| Crystal | System | Functional | Remark | Result |
|---|---|---|---|---|
| adsorbate-free Si<sub>0.5</sub>Ge<sub>0.5</sub>(001)-(2×1) with its in-plane lattice constrained to that of Si (−2.0%) | reaction PH3(g) → PH2* + H* (dissociative adsorption) at the two atoms of one dimer (bare Ge and bare Ge), 2.36 nm² slab cell | transition-state theory on HSE06-D3(BJ)//r²SCAN+rVV10 | r2SCAN+rVV10 missed its lab check on barriers; one random arrangement of the alloy; the adsorbed state is at another site | log10 of the rate constant of crossing the barrier in s⁻¹ (from the adsorbed state, 400 °C) 3.1; log10 of the rate constant of crossing the barrier in s⁻¹ (from the adsorbed state, 600 °C) 5.2; log10 of the rate constant of crossing the barrier in s⁻¹ (from the adsorbed state, 800 °C) 6.6; log10 of the rate constant of crossing the barrier in s⁻¹ (from the adsorbed state, 1000 °C) 7.6 |
| hydroxylated β-Ga<sub>2</sub>O<sub>3</sub>(010) with 5.8 terminal and 5.8 bridging OH/nm² | reaction O-H* + (O)2GaMe* → (O)3Ga* + CH4 (later ligand exchange; following O-H* + GaMe3 → O-GaMe2* + CH4 and then O-H* + O-GaMe2* → (O)2GaMe* + CH4; the grafted Ga is bonded to two O and two OH of the surface), 1.37 nm² slab cell | transition-state theory on RPBE//r²SCAN+rVV10 | r2SCAN+rVV10 missed its lab check on barriers | log10 of the rate constant of crossing the barrier in s⁻¹ (100 °C) -5.9; log10 of the rate constant of crossing the barrier in s⁻¹ (200 °C) -2.0; log10 of the rate constant of crossing the barrier in s⁻¹ (300 °C) 0.6; log10 of the rate constant of crossing the barrier in s⁻¹ (400 °C) 2.4 |
| hydrogen-passivated silicon (110) surface | reaction Si3H8(g) + H* → SiH3* + Si2H6(g) (exchange with a surface group; the molecule's Si atom gives one of its own H atoms to the leaving group, and takes the surface's) at a surface Si atom, 1.25 nm² slab cell | transition-state theory on HSE06-D3(BJ)//r²SCAN+rVV10 | not checked against measurements | log10 of the rate constant of crossing the barrier in s⁻¹ (from the adsorbed state, 800 °C) 4.1; log10 of the rate constant of crossing the barrier in s⁻¹ (from the adsorbed state, 1000 °C) 5.3 |
| α-cristobalite SiO<sub>2</sub>(101) with 4.9 single Si-OH groups per nm² | reaction O-SiMe3* + GaMe3 → O-GaMe2* + SiMe4 (inhibitor's displacement; following O-H* + SiMe3(NMe2) → O-SiMe3* + HNMe2; the grafted Si is bonded to one O of the surface), 1.63 nm² slab cell | transition-state theory on r²SCAN+rVV10 | not checked against measurements | log10 of the rate constant of crossing the barrier in s⁻¹ (from the adsorbed state, 100 °C) -22.6; log10 of the rate constant of crossing the barrier in s⁻¹ (from the adsorbed state, 200 °C) -15.3; log10 of the rate constant of crossing the barrier in s⁻¹ (from the adsorbed state, 300 °C) -10.6; log10 of the rate constant of crossing the barrier in s⁻¹ (from the adsorbed state, 400 °C) -7.2 |
| amorphous InGaZnO<sub>4</sub> with 6.9 OH/nm² | reaction O-H* + O-W(NtBu)2(NMe2)* → (O)2W(NtBu)2* + HNMe2 (later ligand exchange; following O-H* + W(NtBu)2(NMe2)2 → O-W(NtBu)2(NMe2)* + HNMe2; the grafted W is bonded to one O and one OH of the surface), 1.16 nm² slab cell | transition-state theory on HSE06-D3(BJ)//r²SCAN+rVV10 | r2SCAN+rVV10 missed its lab check on barriers; one patch of a glass that a learned potential made | log10 of the rate constant of crossing the barrier in s⁻¹ (100 °C) -1.2; log10 of the rate constant of crossing the barrier in s⁻¹ (200 °C) 1.8; log10 of the rate constant of crossing the barrier in s⁻¹ (300 °C) 3.7; log10 of the rate constant of crossing the barrier in s⁻¹ (400 °C) 5.0 |
| (0001) surface of β-Si<sub>3</sub>N<sub>4</sub> covered with NH<sub>2</sub> (6.0 nm⁻²) and NH (6.0 nm⁻²) | reaction N-SiH2I* + H → N-SiH2* + HI (ligand's removal by a hydrogen atom; following N-H* + SiH2I2 → N-SiH2I* + HI; the grafted Si is bonded to one NH of the surface), periodic cell with a 1.50 nm² cross section | transition-state theory on rev-vdW-DF2//r²SCAN+rVV10 | not checked against measurements; the products lie above the transition state; the saddle may be that of another motion | log10 of the rate constant of crossing the barrier in s⁻¹ (from the adsorbed state, 100 °C) 12.0 |
| otherwise unpassivated Si(001)-(2×1) | reaction H* + H* → H2(g) (recombinative desorption) at the two atoms of one dimer (Si-H and Sn-H), 2.36 nm² slab cell | transition-state theory on HSE06-D3(BJ)//r²SCAN+rVV10 | r2SCAN+rVV10 missed its lab check on barriers; the surface rearranged as it relaxed | log10 of the rate constant of crossing the barrier in s⁻¹ (400 °C) 1.9; log10 of the rate constant of crossing the barrier in s⁻¹ (600 °C) 4.5; log10 of the rate constant of crossing the barrier in s⁻¹ (800 °C) 6.2; log10 of the rate constant of crossing the barrier in s⁻¹ (1000 °C) 7.4 |
| Cu<sub>2</sub>O(111) at zero adsorbate coverage | ligand transfer O* + NbF5 → O-NbF4* + F*, which hands F to a top Cu atom (originally bonded to 1 O), lateral cell area of 1.24 nm² | transition-state theory on HSE06-D3(BJ)//r²SCAN+rVV10 | not checked against measurements; a higher saddle may lie on the way; a ligand has nearly transferred in the adsorbed state; a lower path may exist; a spin crossing wasn't calculated; a surface atom is also pulled from its site; an electron probably moves on adsorption; its electronic state is in doubt; much of the barrier may be the way back from a partly reacted state; other bonds change too; the surface has already gained unpaired spins | log10 of the rate constant of crossing the barrier in s⁻¹ (from the adsorbed state, 150 °C) 10.9; log10 of the rate constant of crossing the barrier in s⁻¹ (from the adsorbed state, 250 °C) 11.5; log10 of the rate constant of crossing the barrier in s⁻¹ (from the adsorbed state, 350 °C) 11.9 |
| adsorbate-free Si<sub>0.75</sub>Ge<sub>0.25</sub>(001)-(2×1) with its in-plane lattice constrained to that of Si (−1.0%) | reaction AsH3(g) → AsH2* + H* (dissociative adsorption) at the two atoms of one dimer (bare Ge and bare Ge), 2.36 nm² slab cell | transition-state theory on RPBE//r²SCAN+rVV10 | r2SCAN+rVV10 missed its lab check on barriers; one random arrangement of the alloy; the adsorbed state is at another site | log10 of the rate constant of crossing the barrier in s⁻¹ (from the adsorbed state, 400 °C) 6.7; log10 of the rate constant of crossing the barrier in s⁻¹ (from the adsorbed state, 600 °C) 8.0; log10 of the rate constant of crossing the barrier in s⁻¹ (from the adsorbed state, 800 °C) 8.9 |
| hydroxylated MgO(111), 13.1 bridging OH/nm² | reaction O-H* + MoO2Cl2 → O-MoO2Cl* + HCl (first ligand exchange), 0.91 nm² slab cell | transition-state theory on r²SCAN+rVV10 | this method missed its lab check on barriers | log10 of the rate constant of crossing the barrier in s⁻¹ (from the adsorbed state, 100 °C) 9.9; log10 of the rate constant of crossing the barrier in s⁻¹ (from the adsorbed state, 200 °C) 10.5; log10 of the rate constant of crossing the barrier in s⁻¹ (from the adsorbed state, 300 °C) 10.8; log10 of the rate constant of crossing the barrier in s⁻¹ (from the adsorbed state, 400 °C) 11.1 |
| 2×1-reconstructed clean Si(001) surface at −3.0% biaxial in-plane strain | reaction N (adatom) + Si (top layer) → N (top layer) + Si (adatom) (an adatom's exchange into the top layer), 2.22 nm² slab cell | transition-state theory on HSE06-D3(BJ)//r²SCAN+rVV10 | not checked against measurements | log10 of the rate constant of crossing the barrier in s⁻¹ (400 °C) 5.1; log10 of the rate constant of crossing the barrier in s⁻¹ (600 °C) 6.9; log10 of the rate constant of crossing the barrier in s⁻¹ (800 °C) 8.0; log10 of the rate constant of crossing the barrier in s⁻¹ (1000 °C) 8.8 |
| hydroxylated monoclinic ZrO2(001), with 7.5 bridging OH per nm² | reaction O-H* + AlEt3 → O-AlEt2* + C2H6 (first ligand exchange), 1.07 nm² cell | transition-state theory on r²SCAN+rVV10 | this method missed its lab check on barriers | log10 of the rate constant of crossing the barrier in s⁻¹ (from the adsorbed state, 100 °C) 9.7; log10 of the rate constant of crossing the barrier in s⁻¹ (from the adsorbed state, 200 °C) 10.2; log10 of the rate constant of crossing the barrier in s⁻¹ (from the adsorbed state, 300 °C) 10.6; log10 of the rate constant of crossing the barrier in s⁻¹ (from the adsorbed state, 400 °C) 10.9 |
| Mo(110) with 0.9 F per nm² on its terrace | etch step *MoO + *F → MoOF(g) (the Mo is an adatom, and takes F from the terrace), 1.12 nm² cell | transition-state theory on r²SCAN+rVV10 | not checked against measurements; a higher saddle may lie on the way; the products lie above the transition state | log10 of the rate constant of crossing the barrier in s⁻¹ (25 °C) 7.3; log10 of the rate constant of crossing the barrier in s⁻¹ (250 °C) 9.7; log10 of the rate constant of crossing the barrier in s⁻¹ (600 °C) 11.0 |
| H/Ge(110) surface, H-covered everywhere but the reaction site | reaction CH3* + H* → CH4(g) (recombinative desorption) at two bonded surface atoms (Ge-CH3 and Ge-H), 1.36 nm² slab cell | transition-state theory on rev-vdW-DF2//r²SCAN+rVV10 | r2SCAN+rVV10 missed its lab check on barriers; a higher saddle may lie on the way; the surface rearranged as it relaxed | log10 of the rate constant of crossing the barrier in s⁻¹ (300 °C) -6.1; log10 of the rate constant of crossing the barrier in s⁻¹ (400 °C) -3.2; log10 of the rate constant of crossing the barrier in s⁻¹ (500 °C) -1.0 |
| otherwise clean GaAs(111)A-2×2 | reaction H* + H* → H2(g) (recombinative desorption) at two bonded surface atoms (Ga-H and As-H), 1.66 nm² slab cell | transition-state theory on r²SCAN+rVV10 | this method missed its lab check on barriers; a higher saddle may lie on the way | log10 of the rate constant of crossing the barrier in s⁻¹ (400 °C) 3.8; log10 of the rate constant of crossing the barrier in s⁻¹ (550 °C) 5.6; log10 of the rate constant of crossing the barrier in s⁻¹ (700 °C) 6.8 |
| NiAl(110) with 4.3 Cl per nm² on its terrace | etch step *AlCl2 + *Cl → AlCl3(g) (the Al is an adatom, and takes Cl from the terrace), 0.92 nm² cell | transition-state theory on RPBE//r²SCAN+rVV10 | not checked against measurements; the products lie above the transition state | log10 of the rate constant of crossing the barrier in s⁻¹ (25 °C) 9.1; log10 of the rate constant of crossing the barrier in s⁻¹ (250 °C) 10.7; log10 of the rate constant of crossing the barrier in s⁻¹ (600 °C) 11.5 |
| clean Si(001)-2×1 having a lone carbon atom in the subsurface position just under the site | reaction GeH4(g) → GeH3* + H* (dissociative adsorption) at the two atoms of one dimer (bare Si and bare Si), 2.36 nm² slab cell | transition-state theory on HSE06-D3(BJ)//r²SCAN+rVV10 | r2SCAN+rVV10 missed its lab check on barriers; a barrierless path may exist | log10 of the rate constant of crossing the barrier in s⁻¹ (from the adsorbed state, 1000 °C) 11.0 |
| Ta(110) with 3.3 Cl per nm² on its terrace | etch step *TaCl3 + *Cl → TaCl4(g) (the Ta is an adatom, and takes Cl from the terrace), 1.23 nm² cell | transition-state theory on r²SCAN+rVV10 | not checked against measurements; a structure isn't fully relaxed; its electronic state is in doubt; the products lie above the transition state | log10 of the rate constant of crossing the barrier in s⁻¹ (25 °C) -2.8; log10 of the rate constant of crossing the barrier in s⁻¹ (250 °C) 4.0; log10 of the rate constant of crossing the barrier in s⁻¹ (600 °C) 7.7 |
| α-phase Al<sub>2</sub>O<sub>3</sub>(0001) surface after hydroxylation, with an areal density of bridging OH of 15.3 nm⁻² | reaction O-H* + O-GaEt2* → (O)2GaEt* + C2H6 (later ligand exchange; following O-H* + GaEt3 → O-GaEt2* + C2H6; the grafted Ga is bonded to one O and one OH of the surface), 1.37 nm² slab cell | transition-state theory on ωB97M-V//r²SCAN+rVV10 | r2SCAN+rVV10 missed its lab check on barriers | log10 of the rate constant of crossing the barrier in s⁻¹ (100 °C) -2.6; log10 of the rate constant of crossing the barrier in s⁻¹ (200 °C) 0.6; log10 of the rate constant of crossing the barrier in s⁻¹ (300 °C) 2.7; log10 of the rate constant of crossing the barrier in s⁻¹ (400 °C) 4.2 |
| clean (110) surface of GaAs | reaction Sn (adatom) + Ga (top layer) → Sn (top layer) + Ga (adatom) (an adatom's exchange into the top layer), 1.35 nm² slab cell | transition-state theory on RPBE//r²SCAN+rVV10 | not checked against measurements | log10 of the rate constant of crossing the barrier in s⁻¹ (400 °C) 5.9; log10 of the rate constant of crossing the barrier in s⁻¹ (550 °C) 7.2; log10 of the rate constant of crossing the barrier in s⁻¹ (700 °C) 8.1 |
| bare Ru(0001) facet | reaction Ti(NMe2)3* → Ti(NMe2)2* + NMe2* (further dissociation; following Ti(NMe2)4 → Ti(NMe2)3* + NMe2*; the grafted Ti is bonded to three Ru of the surface), 1.01 nm² slab cell | transition-state theory on RPBE//r²SCAN+rVV10 | not checked against measurements | log10 of the rate constant of crossing the barrier in s⁻¹ (100 °C) 3.7; log10 of the rate constant of crossing the barrier in s⁻¹ (200 °C) 5.6; log10 of the rate constant of crossing the barrier in s⁻¹ (300 °C) 6.9; log10 of the rate constant of crossing the barrier in s⁻¹ (400 °C) 7.8 |
| clean (10-10) surface of InN | reaction Si (adatom) + In (top layer) → Si (top layer) + In (adatom) (an adatom's exchange into the top layer), 1.61 nm² slab cell | transition-state theory on HSE06-D3(BJ)//r²SCAN+rVV10 | not checked against measurements; a carrier lies partly on the slab's underside; its electronic state is in doubt | log10 of the rate constant of crossing the barrier in s⁻¹ (from an intermediate, 400 °C) 5.0; log10 of the rate constant of crossing the barrier in s⁻¹ (from an intermediate, 550 °C) 6.3; log10 of the rate constant of crossing the barrier in s⁻¹ (from an intermediate, 700 °C) 7.2 |
| hydroxylated (-111) surface of monoclinic HfO<sub>2</sub>, bearing 2.3 terminal and 2.3 bridging OH groups per square nanometre | reaction O-H* + TaCl5 → O-TaCl4* + HCl (first ligand exchange), 1.31 nm² slab cell | transition-state theory on HSE06-D3(BJ)//r²SCAN+rVV10 | r2SCAN+rVV10 missed its lab check on barriers; other bonds change too; the products lie above the transition state; the saddle may be that of another motion | log10 of the rate constant of crossing the barrier in s⁻¹ (from the adsorbed state, 100 °C) -2.9; log10 of the rate constant of crossing the barrier in s⁻¹ (from the adsorbed state, 200 °C) 0.6; log10 of the rate constant of crossing the barrier in s⁻¹ (from the adsorbed state, 300 °C) 2.8; log10 of the rate constant of crossing the barrier in s⁻¹ (from the adsorbed state, 400 °C) 4.4 |
| W(110) whose terrace holds 3.5 Br atoms per nm² | etch step *WBr + *Br → WBr2(g) (the W is an adatom, and takes Br from the terrace), lateral cell area of 1.13 nm² | transition-state theory on r²SCAN+rVV10 | not checked against measurements; a higher saddle may lie on the way; the products lie above the transition state | log10 of the rate constant of crossing the barrier in s⁻¹ (25 °C) 4.4; log10 of the rate constant of crossing the barrier in s⁻¹ (250 °C) 8.0; log10 of the rate constant of crossing the barrier in s⁻¹ (600 °C) 9.9 |
| otherwise H-covered Si(001)-2×1, with one Ga atom just under the site | reaction SiH2Cl2(g) → SiH2Cl* + Cl* (dissociative adsorption) at the two atoms of one dimer (bare Si and bare Si), 2.36 nm² cell | transition-state theory on rev-vdW-DF2//r²SCAN+rVV10 | r2SCAN+rVV10 missed its lab check on barriers | log10 of the rate constant of crossing the barrier in s⁻¹ (from the adsorbed state, 800 °C) 10.3; log10 of the rate constant of crossing the barrier in s⁻¹ (from the adsorbed state, 1000 °C) 10.5 |
| clean (110) surface of GaP | reaction Bi (adatom) + P (top layer) → Bi (top layer) + P (adatom) (an adatom's exchange into the top layer), 1.25 nm² slab cell | transition-state theory on rev-vdW-DF2//r²SCAN+rVV10 | not checked against measurements; a lower path may exist | log10 of the rate constant of crossing the barrier in s⁻¹ (400 °C) -0.6; log10 of the rate constant of crossing the barrier in s⁻¹ (550 °C) 1.8; log10 of the rate constant of crossing the barrier in s⁻¹ (700 °C) 3.5 |
| AlN(10-10), with one NH2 on each top Al and one H on each top N | reaction N-AlEt2* + NH3 + NH3 → N-AlEt(NH2)* + C2H6 + NH3 (co-reactant's ligand exchange; following N-H* + AlEt3 → N-AlEt2* + C2H6; the grafted Al is bonded to one N and one NH2 of the surface), 0.93 nm² cell | transition-state theory on HSE06-D3(BJ)//r²SCAN+rVV10 | r2SCAN+rVV10 missed its lab check on barriers; a higher saddle may lie on the way; a lower path may exist | log10 of the rate constant of crossing the barrier in s⁻¹ (from the adsorbed state, 100 °C) -14.0; log10 of the rate constant of crossing the barrier in s⁻¹ (from the adsorbed state, 200 °C) -8.9; log10 of the rate constant of crossing the barrier in s⁻¹ (from the adsorbed state, 300 °C) -5.5; log10 of the rate constant of crossing the barrier in s⁻¹ (from the adsorbed state, 400 °C) -3.2 |
| Si<sub>2</sub>N<sub>2</sub>O (amorphous, surface groups per nm²: 1.7 NH<sub>2</sub>, 3.4 OH, 3.4 NH) | etch step (*NH)2(*O)SiF + HF(g) + H2O(g) → (*NH)(*O)SiF2 + *NH2 + H2O(g) (HF breaking the Si-N back bond, with H2O as the proton's relay), Si center with initial d(Si–F) = 1.59 Å, d(Si–O) = 1.64 Å and d(Si–N) = 1.69, 1.71 Å, breaking the 1.71 Å bond, cell area 1.18 nm² | transition-state theory on HSE06-D3(BJ)//r²SCAN+rVV10 | r2SCAN+rVV10 missed its lab check on barriers; its edge-sharing tetrahedra may be unusually reactive; one patch of a glass that a learned potential made; one site of one small amorphous model; the surface is metastable, as it has a lower form | log10 of the rate constant of crossing the barrier in s⁻¹ (from the adsorbed state, 25 °C) -3.4; log10 of the rate constant of crossing the barrier in s⁻¹ (from the adsorbed state, 250 °C) 2.9; log10 of the rate constant of crossing the barrier in s⁻¹ (from the adsorbed state, 600 °C) 6.1 |
| clean InP(110) | reaction Al (adatom) + In (top layer) → Al (top layer) + In (adatom) (an adatom's exchange into the top layer), 1.47 nm² cell | transition-state theory on HSE06-D3(BJ)//r²SCAN+rVV10 | not checked against measurements | log10 of the rate constant of crossing the barrier in s⁻¹ (400 °C) 6.7; log10 of the rate constant of crossing the barrier in s⁻¹ (550 °C) 7.9; log10 of the rate constant of crossing the barrier in s⁻¹ (700 °C) 8.6 |
| H-covered Ge(001)-2×1 | reaction H* + H* → H2(g) (recombinative desorption) at the two atoms of one dimer (Ge-H and Sn-H), 2.56 nm² slab cell | transition-state theory on rev-vdW-DF2//r²SCAN+rVV10 | r2SCAN+rVV10 missed its lab check on barriers; a higher saddle may lie on the way; the surface rearranged as it relaxed | log10 of the rate constant of crossing the barrier in s⁻¹ (300 °C) 0.5; log10 of the rate constant of crossing the barrier in s⁻¹ (400 °C) 2.4; log10 of the rate constant of crossing the barrier in s⁻¹ (500 °C) 3.9 |
| Nb(110) whose terrace holds 7.3 F atoms per nm² | etch step *NbOF + *F → NbOF2(g) (the Nb is an adatom, and takes F from the terrace), lateral cell area of 1.23 nm² | transition-state theory on r²SCAN+rVV10 | not checked against measurements; the products lie above the transition state | log10 of the rate constant of crossing the barrier in s⁻¹ (25 °C) -1.6; log10 of the rate constant of crossing the barrier in s⁻¹ (250 °C) 4.8; log10 of the rate constant of crossing the barrier in s⁻¹ (600 °C) 8.2 |
| α-AlF3(01-12) with one added AlF3 unit | ligand transfer F* + AlCl(CH3)2 → CH3* + AlFCl(CH3), which hands CH3 to the added Al atom (originally bonded to 5 F), 1.92 nm² cell | transition-state theory on HSE06-D3(BJ)//r²SCAN+rVV10 | r2SCAN+rVV10 missed its lab check on barriers; a higher saddle may lie on the way; the barrier may be largely the molecule's release from another site; the products lie above the transition state | log10 of the rate constant of crossing the barrier in s⁻¹ (from the adsorbed state, 150 °C) -9.6; log10 of the rate constant of crossing the barrier in s⁻¹ (from the adsorbed state, 250 °C) -5.2; log10 of the rate constant of crossing the barrier in s⁻¹ (from the adsorbed state, 350 °C) -2.3 |